Computed values

rVV10 run on ThB12 (Fm-3m), (001) surface plane, film thickness 3.8 Å (remark: doubtful: it includes the strain energy of another functional's geometry) finished: surface energy per unit area = 3.4 J m⁻²
DFT (r2SCAN) run on Zn2CdMgS4 (P3m1), (11-20) surface plane, film thickness 5.9 Å (remark: doubtful: it includes the strain energy of another functional's geometry) finished: surface energy per unit area = 0.5 J m⁻²